Relaxed structures from a DFT study of a Si vacancy near the interface of Si3N4 on Si(111)

They can include metastable forms and reference structures, such as a clean host or a free molecule. Learned potentials proposed many of the starting structures, and made any amorphous part.

A periodic cell (H50N166Si343, charge -2), relaxed in HSE06:
559
Lattice="11.5491 13.3358 0 -11.5491 13.3358 0 -0.9832 0.6514 26.3475" pbc="T T T"
Si 1.614 3.387 0.498
Si -4.121 6.5 0.461
Si -0.405 6.683 0.467
Si 1.595 16.718 0.511
Si -4.128 19.826 0.463
Si -0.44 20.005 0.512
Si 3.61 6.918 0.567
Si 3.591 20.251 0.584
Si -5.871 10.199 0.715
Si 1.776 10.178 0.661
Si 5.685 10.196 0.719
Si -0.331 13.646 0.736
Si 11.224 13.646 0.73
Si -6.271 16.936 0.707
Si 5.277 16.931 0.713
Si 1.765 23.508 0.672
Si -8.06 13.523 0.773
Si 3.489 13.52 0.777
Si -2.234 10.232 0.935
Si -2.239 23.56 0.943
Si -2.201 3.383 0.995
Si -2.215 16.712 1
Si 7.486 13.516 1.15
Si 1.64 5.688 1.183
Si -4.069 13.521 1.151
Si 1.617 19.014 1.216
Si -0.237 8.995 1.274
Si -0.249 22.317 1.298
Si -4.08 8.846 1.395
Si 7.469 8.837 1.409
Si -7.875 9.095 1.466
Si 3.68 9.095 1.459
Si -9.976 12.393 1.499
Si -6.086 12.396 1.549
Si 1.572 12.395 1.498
Si -6.109 19.097 1.533
Si 5.436 19.094 1.534
Si -2.221 5.661 1.594
Si 5.466 12.397 1.552
Si -8.059 15.719 1.579
Si 3.481 15.718 1.576
Si -4.291 15.813 1.614
Si 7.265 15.81 1.609
Si -0.22 2.41 1.718
Si -0.236 15.741 1.733
Si -2.269 18.973 1.654
Si -2.124 12.421 1.807
Si 9.432 12.418 1.801
Si 1.665 5.689 3.66
Si -0.23 9.014 3.725
Si 1.608 19.009 3.703
Si -4.111 8.975 3.798
Si 3.638 9.046 3.823
Si 7.431 8.96 3.814
Si -0.268 22.313 3.752
Si 3.614 22.381 3.828
Si -2.202 5.707 3.936
Si -9.926 12.388 3.873
Si -6.076 12.405 3.888
Si 1.624 12.395 3.871
Si 5.482 12.405 3.894
Si -7.972 15.733 3.926
Si 3.544 15.721 3.923
Si -4.192 15.772 3.948
Si 7.387 15.753 3.948
Si -6.036 19.058 3.89
Si 5.485 19.077 3.9
Si -0.234 2.38 4.028
Si -0.273 15.712 4.045
Si -2.353 18.961 4.04
Si -2.136 12.398 4.089
Si 9.421 12.385 4.083
Si 1.688 7.903 4.535
Si 3.561 4.642 4.636
Si -2.157 7.946 4.621
Si -4.136 11.242 4.6
Si 7.42 11.236 4.604
Si -7.98 11.267 4.618
Si 3.567 11.268 4.615
Si 3.531 17.952 4.644
Si 1.67 21.228 4.55
Si -0.226 4.632 4.651
Si 5.512 7.93 4.699
Si -6.039 7.95 4.681
Si -0.227 11.212 4.688
Si -9.861 14.595 4.744
Si -6.051 14.604 4.731
Si 5.483 14.623 4.71
Si 9.34 14.639 4.747
Si -0.317 17.954 4.693
Si 7.407 17.962 4.715
Si -2.198 21.221 4.66
Si -0.227 24.526 4.69
Si -2.251 14.646 4.77
Si 1.655 14.594 4.751
Si -4.308 17.871 4.982
Si 1.69 7.913 6.93
Si 1.65 21.243 6.942
Si -0.153 4.605 7.016
Si -6.059 7.949 7.033
Si -2.173 7.932 6.986
Si -7.934 11.346 6.961
Si -4.142 11.268 6.975
Si -0.237 11.274 7.029
Si 3.59 11.281 6.96
Si 7.418 11.277 6.98
Si 3.527 17.928 7.031
Si -7.645 17.958 6.99
Si -2.314 21.142 7.024
Si -0.257 24.573 7.028
Si -4.095 4.614 7.058
Si 5.514 7.957 7.059
Si -9.807 14.626 7.089
Si -2.224 14.619 7.126
Si 1.669 14.611 7.097
Si 5.521 14.624 7.061
Si 9.369 14.625 7.095
Si -5.88 14.889 7.06
Si -0.452 17.903 7.06
Si -5.002 17.452 7.468
Si -0.228 6.824 7.749
Si 1.688 10.146 7.712
Si -2.198 10.168 7.706
Si -2.231 23.431 7.705
Si 1.707 23.503 7.705
Si -2.132 3.51 7.849
Si 1.85 3.553 7.8
Si -4.122 6.842 7.787
Si 3.6 6.808 7.775
Si -6.059 10.186 7.79
Si 5.502 10.193 7.796
Si -11.77 13.51 7.823
Si -4.159 13.484 7.837
Si -0.267 13.517 7.84
Si 3.612 13.48 7.797
Si -7.794 13.597 7.753
Si 1.552 16.85 7.849
Si -4.287 19.906 7.806
Si -0.299 20.138 7.757
Si 3.572 20.14 7.8
Si 7.431 13.495 7.859
Si -2.515 16.817 7.892
Si 5.518 16.852 7.855
Si -2.192 10.185 10.03
Si 1.7 10.179 10.037
Si -5.772 16.961 10.017
Si -2.192 23.522 10.026
Si 1.701 23.533 10.027
Si -4.127 6.833 10.137
Si -0.214 6.819 10.098
Si -7.87 13.527 10.089
Si 3.637 13.47 10.131
Si -4.148 20.18 10.134
Si -0.25 20.153 10.105
Si -2.163 3.484 10.225
Si 1.737 3.531 10.18
Si 3.659 6.782 10.154
Si -6.049 10.201 10.155
Si 5.506 10.196 10.16
Si -4.138 13.511 10.241
Si -11.776 13.562 10.192
Si -0.248 13.554 10.211
Si -2.203 16.794 10.242
Si 5.581 16.85 10.242
Si 1.643 16.855 10.224
Si 3.618 20.125 10.169
Si 7.417 13.49 10.253
Si -0.244 9.08 10.706
Si -7.768 15.79 10.716
Si -0.241 22.422 10.701
Si -7.983 9.034 10.827
Si 3.572 9.019 10.826
Si -4.099 9.072 10.829
Si -9.808 12.427 10.837
Si 3.62 15.704 10.826
Si -4.089 22.409 10.829
Si -2.177 5.744 10.859
Si -2.176 12.378 10.873
Si 1.7 12.396 10.871
Si 9.399 12.379 10.864
Si -2.21 19.067 10.863
Si 1.713 5.76 10.99
Si 1.674 19.095 11.005
Si -0.213 2.461 11.077
Si -6.06 12.384 11.091
Si 5.486 12.37 11.104
Si 7.477 15.693 11.147
Si -0.271 15.781 11.12
Si -5.968 19.055 11.124
Si 5.552 19.066 11.098
Si -4.096 15.712 11.177
Si -0.276 9.086 12.995
Si -7.868 15.734 13.048
Si -0.278 22.427 12.991
Si -4.149 9.089 13.148
Si 3.481 9.05 13.142
Si 3.611 15.7 13.126
Si -4.148 22.426 13.146
Si 3.476 22.39 13.142
Si -2.185 5.806 13.181
Si -2.165 12.353 13.196
Si 9.392 12.351 13.187
Si -9.857 12.464 13.177
Si 1.676 12.457 13.207
Si -2.194 19.143 13.184
Si 1.788 5.81 13.382
Si 1.771 19.146 13.395
Si -0.263 2.574 13.521
Si -6.142 12.337 13.529
Si 5.408 12.329 13.542
Si 5.599 19.078 13.545
Si -4.065 15.646 13.641
Si 7.489 15.648 13.628
Si -0.292 15.906 13.556
Si -5.942 19.088 13.561
Si -2.181 8.048 13.866
Si -0.197 11.261 13.882
Si -2.181 21.386 13.867
Si -0.182 24.605 13.869
Si -6.113 8.101 13.992
Si 5.443 8.103 14
Si -4.097 11.259 14.003
Si 7.461 11.258 14.004
Si -9.823 14.727 13.955
Si 1.676 14.709 14.027
Si 1.533 8.067 14.063
Si -7.881 17.831 14.078
Si 3.648 17.827 14.085
Si 1.527 21.408 14.064
Si -0.239 5.037 14.19
Si -8.149 11.133 14.161
Si 3.395 11.126 14.165
Si -0.256 18.373 14.203
Si -3.906 4.659 14.327
Si -2.013 14.405 14.298
Si 9.558 14.405 14.28
Si -6.203 14.571 14.323
Si 5.333 14.561 14.33
Si -3.908 17.995 14.343
H -3.921 11.061 15.474
H 7.649 11.078 15.476
N -1.871 8.218 15.588
N -6.164 8.71 15.615
N 5.402 8.741 15.614
N 0.148 11.225 15.624
N -1.87 21.562 15.588
N 0.156 24.571 15.612
N -9.548 14.794 15.671
N 1.976 14.789 15.735
N -8 17.223 15.681
N 3.544 17.224 15.692
N -0.54 5.874 15.809
N 1.037 8.436 15.789
N -8.545 10.463 15.807
N 3.003 10.463 15.811
H -4.408 15.467 15.805
H 7.119 15.476 15.797
N -0.544 19.213 15.821
N 1.035 21.776 15.789
N -1.699 13.584 15.861
N 9.852 13.589 15.851
N -3.45 4.803 16.025
H -2.174 9.114 15.954
N -3.445 18.136 16.041
H -2.169 22.461 15.953
N -6.744 14.583 16.057
N 4.799 14.582 16.064
H -5.403 8.379 16.201
H 6.178 8.435 16.193
Si -0.421 7.618 16.3
Si 1.331 10.111 16.312
H -9.964 14.098 16.289
Si -8.182 15.586 16.286
Si 3.359 15.586 16.304
Si -0.424 20.957 16.303
Si 1.331 23.451 16.308
H 1.548 14.125 16.381
Si -1.828 5.014 16.629
Si -7.245 9.582 16.621
Si 4.308 9.588 16.623
Si -1.825 18.349 16.645
H -0.295 3.185 16.661
Si -0.584 12.397 16.658
H -0.285 16.523 16.677
Si -0.576 25.739 16.651
N -4.36 15.572 16.817
N 7.178 15.58 16.807
N -1.263 3.399 16.861
N -1.253 16.736 16.878
Si -2.779 13.371 17.201
Si 8.774 13.371 17.194
N -4.499 13.013 17.275
N 7.052 13.017 17.274
Si -4.425 17.267 17.264
Si 7.119 17.275 17.256
Si -7.507 17.724 17.272
Si 4.04 17.731 17.281
Si -5.593 14.492 17.369
Si 5.956 14.494 17.374
H 3.245 7.636 17.503
H -3.363 7.9 17.532
N -5.903 17.927 17.513
N 5.645 17.944 17.508
H 3.235 20.972 17.509
H -3.358 21.23 17.535
H -8.027 12.423 17.579
H 3.52 12.423 17.578
H 2.017 5.44 17.66
N -6.325 10.573 17.681
N 5.226 10.579 17.684
N -1.877 11.914 17.669
N -10.882 13.057 17.712
N 0.653 13.054 17.729
H 2.012 18.774 17.671
N -1.87 25.253 17.665
N 3.675 8.512 17.785
N 3.668 21.848 17.789
N -8.283 16.205 17.876
N 3.273 16.213 17.889
N 2.954 5.526 18.035
N -0.703 8.163 18.037
N 0.998 10.402 18.017
Si -4.931 11.508 18.04
Si 6.62 11.512 18.042
N 2.949 18.865 18.044
N -0.702 21.5 18.04
N 0.992 23.743 18.013
N -1.979 5.823 18.145
H -11.198 13.908 18.167
H 0.305 13.88 18.206
N -1.974 19.157 18.161
Si -1.898 2.721 18.289
Si -1.892 16.053 18.301
Si -2.271 7.449 18.385
N -2.152 14.378 18.442
N 9.392 14.382 18.434
Si -2.266 20.783 18.392
N -3.695 10.364 18.531
N 7.858 10.368 18.531
N -8.325 12.155 18.51
N 3.224 12.158 18.511
N -3.367 3.619 18.641
Si -9.991 11.938 18.703
Si 1.558 11.935 18.706
N -3.361 16.951 18.65
H -1.494 5.383 18.917
H -1.493 18.717 18.936
Si 0.091 9.343 19.033
N -6.411 14.769 19.01
N 5.14 14.772 19.015
Si 0.092 22.681 19.033
Si -2.303 11.219 19.139
Si -2.297 24.557 19.137
H 0.147 3.526 19.168
Si -7.092 11.156 19.178
Si 4.458 11.16 19.18
H 0.151 16.854 19.186
Si -7.11 8.385 19.299
Si 4.444 8.386 19.296
N -0.595 2.897 19.439
N -5.418 8.114 19.375
Si -7.778 15.894 19.44
N -5.413 21.452 19.376
N -5.658 12.065 19.485
N 5.893 12.069 19.487
H -4.215 14.419 19.54
H 7.335 14.42 19.541
Si 3.772 15.897 19.451
N -0.592 16.226 19.456
Si 3.088 5.578 19.743
Si -4.201 9.254 19.674
Si -4.196 22.592 19.676
Si 3.083 18.915 19.753
Si -2.858 14.006 19.945
Si 8.693 14.008 19.94
H -9.904 15.083 19.92
H 1.65 15.073 19.927
N -3.07 7.782 19.987
N -1.2 10.158 20.003
N -3.067 21.12 19.992
N -1.199 23.494 20.006
N 3.711 7.131 20.143
Si -3.753 4.177 20.175
Si -5.964 13.584 20.165
Si 5.587 13.586 20.169
Si -3.749 17.513 20.181
N 3.706 20.467 20.15
N -4.934 5.416 20.296
N 1.186 9.001 20.349
N -7.422 9.815 20.265
N 4.129 9.816 20.263
N -2.955 12.33 20.314
N 8.599 12.332 20.314
N -7.475 17.498 20.266
N 4.073 17.5 20.275
N -4.932 18.753 20.296
N 1.187 22.339 20.349
N -10.042 11.965 20.439
N 1.511 11.965 20.441
N 1.536 6.107 20.536
Si -4.712 7.016 20.473
N -9.099 15.323 20.49
N 2.452 15.325 20.498
N 1.532 19.443 20.549
Si -4.71 20.353 20.475
Si 2.207 7.69 20.827
H -2.464 7.888 20.806
Si 2.203 21.027 20.836
H -2.463 21.225 20.812
N -2.261 4.526 20.937
N -2.259 17.862 20.946
Si -1.173 3.159 21.012
Si -1.175 16.491 21.027
N -4.344 9.933 21.211
N 7.207 9.935 21.212
N -2.379 15.151 21.161
N 9.173 15.154 21.155
N -4.771 16.575 21.234
N 6.778 16.575 21.232
Si -6.036 17.751 21.223
Si 5.514 17.751 21.227
N -7.175 12.958 21.259
N 4.376 12.958 21.263
Si 1.363 10.485 21.368
Si 1.361 23.823 21.37
Si -8.78 12.514 21.611
Si 2.771 12.513 21.615
N -4.977 13.99 21.563
N 6.574 13.992 21.565
Si -3.809 11.546 21.708
Si 7.745 11.546 21.709
N 0.336 3.917 21.789
Si -1.334 10.101 21.781
N 0.339 17.251 21.801
Si -1.333 23.43 21.787
Si 0.668 5.576 21.905
Si 0.668 18.911 21.92
Si 3.769 9.65 22.029
Si -7.783 9.65 22.031
Si -3.938 15.296 21.975
Si 7.615 15.298 21.973
N -5.012 7.354 22.145
N -5.01 20.69 22.147
Si -9.466 15.301 22.205
Si 2.082 15.303 22.212
N -8.807 10.939 22.33
N 2.742 10.937 22.332
N 2.725 8.265 22.373
N 2.72 21.603 22.383
Si -2.114 5.039 22.527
N -0.836 6.207 22.526
Si -4.945 8.977 22.541
N 0.15 10.438 22.516
Si -2.115 18.372 22.538
Si -4.943 22.314 22.543
N 0.151 23.766 22.521
N -2.428 11.166 22.595
Si -6.059 13.14 22.566
Si 5.493 13.141 22.569
N -0.834 19.537 22.552
N -2.425 24.498 22.597
N -1.937 8.699 22.752
N -9.117 13.681 22.761
N 2.433 13.681 22.765
N -1.936 22.029 22.764
N -6.353 18.322 22.869
N 5.197 18.322 22.874
N -5.019 11.89 22.997
N 6.535 11.892 23
H 2.605 5.488 23.115
N -6.469 9.552 23.056
N 5.082 9.556 23.056
H 2.613 18.831 23.116
N -10.939 15.261 23.188
N 0.611 15.259 23.198
N -8.21 16.03 23.248
N -3.484 5.511 23.325
N 1.686 5.891 23.283
N 3.34 16.032 23.255
N -3.484 18.848 23.333
N 1.692 19.226 23.293
N -1.595 3.607 23.396
Si -5.082 6.112 23.393
N -1.599 16.933 23.397
Si -5.083 19.446 23.395
Si 0.104 3.526 23.491
Si 0.1 16.858 23.501
Si -1.067 7.478 23.654
N -3.736 15.234 23.671
N 7.817 15.238 23.669
Si -1.072 20.809 23.679
Si 1.972 7.549 23.774
Si -2.645 9.922 23.784
Si 1.969 20.883 23.785
Si -2.644 23.257 23.789
N -6.584 13.906 24.007
N 4.968 13.909 24.01
Si -8.249 14.415 24.027
Si 3.302 14.415 24.031
Si -7.148 17.188 24.004
Si 4.403 17.188 24.009
N 0.424 8.211 24.128
N -4.263 9.536 24.071
Si -5.604 10.655 24.065
Si 5.947 10.657 24.067
N 0.421 21.543 24.143
N -4.263 22.872 24.073
Si 0.185 9.946 24.176
Si 0.183 23.277 24.184
Si -2.417 2.668 24.588
Si -5.19 14.858 24.563
Si 6.363 14.861 24.562
Si -2.423 16 24.593
N -1.383 10.159 24.903
Si 0.592 15.049 24.908
Si -10.954 15.051 24.899
N -5.945 16.315 24.873
N 5.609 16.318 24.879
N -1.385 23.493 24.91
Si -3.189 5.703 25.009
H 3.898 7.979 24.967
H -9.537 11.187 24.99
H 2.019 11.185 24.975
Si -3.197 19.035 25.021
H 3.89 21.307 24.993
N -1.866 6.877 25.13
N 0.634 3.491 25.16
N -4.812 6.449 25.155
N 2.959 7.656 25.169
H -6.6 12.245 25.223
H 4.957 12.249 25.228
N 0.628 16.826 25.172
H -5.271 16.985 25.235
H 6.29 16.99 25.227
N -4.817 19.784 25.155
N -1.875 20.209 25.16
N 2.949 20.984 25.188
N -1.191 1.472 25.349
N 1.122 10.829 25.271
H -1.425 11.074 25.331
H -8.165 18.905 25.32
H 3.371 18.895 25.329
N 1.116 24.158 25.282
H -1.426 24.404 25.346
N -6.488 11.243 25.376
N 5.069 11.247 25.382
N -9.385 14.329 25.38
N 2.167 14.33 25.386
N -1.194 14.804 25.355
N -7.666 18.027 25.39
N 3.885 18.025 25.398
N -3 4.035 25.594
H -3.885 13.319 25.613
H 7.671 13.323 25.612
N -3 17.368 25.598
H -3.406 11.263 25.842
H 8.144 11.253 25.848
N -4.481 14.095 25.866
N 7.071 14.097 25.865
